First-principles data

formula, space group, theory, density [g/cm^3], energy above the convex hull of competing phases [meV per atom], E_coh [eV per atom], density of states at the Fermi energy [per eV per atom], measured
TiH₂, P6̄2m, r2SCAN, 4.00, 162, 3.50, 0.37, "TiH2 (phase not stated): density 3800 kg/m³ (powder, approximate value), cohesive energy 3.59 eV per atom"